Computed values

| Compound | Symmetry | System | Theory | Mean electron mass [m_e] |
|---|---|---|---|---|
| trigonal Al2Ga3InAs6 | P3m1 | -1% biaxial strain parallel to (11-20) | r2SCAN | 0.12 |